Simulation summary

[LAK on r2SCAN geometries] amorphous InGaZnO4 of low density (5.53 g/cm³), In atom (bonded to 6 O; to 5 O without the defect; 3.25 Å from the defect) at interstitial H (charge -1; as a hydroxyl; nearest metals Ga at 2.6 Å, Ga at 2.7 Å, Zn at 2.8 Å, In at 2.9 Å and In at 3.0 Å) (remark: such values missed their lab check, which had only other elements; a learned potential made the glass; metals trap two of the electrons, and in HSE06 such forms are almost never as stable as charge +1; includes a lasting rearrangement of the glass): ¹¹⁵In quadrupolar coupling constant C_Q = 173 MHz